Calculated properties

hafnium zirconium nitride (HfZr7N8) (C2/m, #12), Pb(Zr) (site 2 of 4), substitution level 1/14 by r²SCAN -> DOS within ~0.4 eV of EF 0.313 states/eV per atom
MnFe2Ni2 (I4mm) by MACE-MPA-0 (machine-learned potential) -> elastic stiffness coefficient c44 121.0 GPa
lanthanum yttrium aluminum oxide (LaYAl2O6) (Imm2, #44), Hg(Al), substitution level 1/8 by PBEsol -> total spin magnetic moment of the cell 1 μ_B, maximum local spin moment 0.203 μ_B
Zr2TeSe3, two-dimensional (2D) nanosheet by PBEsol -> ΔEf -1.19 eV/atom